Simulation summary

Compound & System & Functional & Remark & Result \\
\hline
Mo((CH3)3CN)2(N(CH3)2)2/H2O thermal ALD process for Mo on Mo(111) & doses: 10 Pa for 2 s then 100 Pa for 10 s, with 5 s purges & a mean-field microkinetic model on r2SCAN+rVV10//rev-vdW-DF2 (worse than guessing on published processes) & this model missed its lab check; the model has no sink for the precursor's carbon, so any that stays limits growth; saturation is unsure, as dense layers rebuild the surface; no growth of Mo, with solid MoO2 favoured; that may be false, as this functional puts deposition too far uphill & net Mo deposition per ALD cycle at 200 °C 0.025 atoms/nm² \\
three-step thermal ALD of MoSi2 with MoF6, Si2Cl6 and H2 pulses, in that order, on Si-terminated tetragonal MoSi2(112) & doses: 10 Pa for 2 s then 100 Pa for 10 s then 100 Pa for 10 s, with 5 s purges & a mean-field microkinetic model on r2SCAN+rVV10//rev-vdW-DF2 (worse than guessing on published processes) & this model missed its lab check; saturation is unsure, as dense layers rebuild the surface; no growth of MoSi2, with solid MoF3 favoured; that may be false, as this functional puts deposition too far uphill & net Mo deposition per ALD cycle at 100 °C 0.00 atoms/nm²; net Si deposition per ALD cycle at 100 °C 0.00 atoms/nm² \\
thermal ALD of Mo3Si on Si-terminated Mo3Si(110) from MoH2Cp2, then Si3H8 & doses: 10 Pa for 2 s then 100 Pa for 10 s, with 5 s purges & a mean-field microkinetic model on optB88-vdW//rev-vdW-DF2 (worse than guessing on published processes) & this model missed its lab check; growth from the precursor alone may be false; the model has no sink for the precursor's carbon, so any that stays limits growth; no growth of Mo3Si, with solid C favoured; that may be false, as this functional puts deposition too far uphill & net Mo deposition per ALD cycle at 200 °C 0.00 atoms/nm²; net Si deposition per ALD cycle at 200 °C 0.00 atoms/nm²; net Mo deposition per ALD cycle at 300 °C 0.00 atoms/nm²; net Si deposition per ALD cycle at 300 °C 0.00 atoms/nm²; net Mo deposition per ALD cycle at 400 °C 0.0088 atoms/nm²; net Si deposition per ALD cycle at 400 °C 0.018 atoms/nm² \\